DFT results

Task: estimate the DFT-r2SCAN result for La substituting for Y in YZn2Ga2 (I4/mmm) (20% La) (remark: doubtful: the k-mesh, or the interpolation on it, may be too coarse).
Answer: lattice constant a 4.131 Å and length of lattice vector c 10.70 Å

Q: What does DFT-r2SCAN give for a B_S center in rock-salt ScS (Fm-3m) (3.7% B-doped)?
A: The lattice constant a is 5.204 Å, the average nearest-neighbor distance at the 6-coordinate dopant site is 2.384 Å and the per-atom volume change ΔV/V_0 is -0.269 %.

Task: estimate the DFT-PBEsol result for P substituting for As in Y6MnAs2 (P31m) (1 in 6).
Answer: lattice constant a 7.770 Å, length of lattice vector c 4.101 Å, average nearest-neighbor distance at the 9-coordinate dopant site 3.048 Å and per-atom volume change ΔV/V_0 -0.716 %

Q: What does DFT-r2SCAN give for SnAuPt4 (P2_1/m)?
A: The lattice constant a is 4.850 Å, the unit-cell parameter b is 5.814 Å, the length of lattice vector c is 6.970 Å, the mass density is 18.55 g cm⁻³, the mean NN distance is 2.787 Å and the β (conventional cell) is 92.94 deg.